Calculated properties

Task: estimate the ωB97X-D3(BJ) result for the gas-phase reaction Ru(cymene)(tmm) + CH3 → Ru(cyclo[C(CH(CH3)2)CHCHC(CH2)CHCH])(tmm) + CH4 (cymene: p-cymene, tmm: trimethylenemethane).
Answer: C–H bond distance (reacting bond, first reactant) 1.10 angstrom, Mayer bond index for the C-H bond that reacts in the first reactant 0.96, atomic charge of Ru in the first reactant from Hirshfeld population analysis 0.34 e and Hirshfeld atomic charge of the carbon at the reaction centre in the first reactant -0.10 e

Task: estimate the harmonic transition-state theory on RPBE//rev-vdW-DF2 result for the reaction Ti(N(CH3)2)2Cl2* → Ti(N(CH3)2)Cl2* + N(CH3)2* on Al-terminated Al3Ti(110) precovered with 7.1 CH3 per nm² (1.4 nm² cell) (remark: an adsorbed state may be short-lived; the layer has a lower arrangement that the search missed; the layer rearranges into a higher form than its reference, and a lower one may exist; the search may have missed a lower arrangement of the layer; the layer is metastable; only an estimate, as no saddle converged; may be too fast, as any rise to the separated fragments isn't counted; the reactant is unbound in this method, so this means little).
Answer: log10 of the forward rate constant in s⁻¹ at 200 °C -48.1, log10 of the forward rate constant in s⁻¹ at 300 °C -38.1 and log10 of the forward rate constant in s⁻¹ at 400 °C -31.0

Q: What does PBEsol + non-self-consistent spin-orbit coupling on rescaled r²SCAN geometries give for a freestanding (10-11) thin film (t = 1.05 nm) of Re (rhenium) (P6_3/mmc, hexagonal) (10 atomic layers, Re termination top and bottom, bulk-truncated d_12 = 0.35 Å)?
A: The g(E_F), electronic density of states per atom at the Fermi level is 0.834 states/(eV atom).

Q: What does GGA-PBEsol give for the band of the symmetric Hf-O stretch of OH bonded to two Hf (mixed with the bend of OH bonded to two Hf; one mode per cell) at the reacting site after the step OH* + MeSO3H → O3SMe* + H2O on hydroxylated m-HfO2(-111) with 2.3 terminal and 2.3 bridging OH groups per nm² (1.3 nm² surface cell) (remark: not checked against measurements; the product may have lower forms; less sure, as it couples to atoms that were held)?
A: The per-cell infrared absorption intensity for light polarized normal to the surface is 8.8 km/mol.